Simulation summary

MgO [Fm-3m], -1.6% uniaxial strain along [001] / PET-OMAD-S (machine-learned potential) / strain energy 1.998 meV/atom / uniaxial stress (+ tensile, − compressive) -4.394 GPa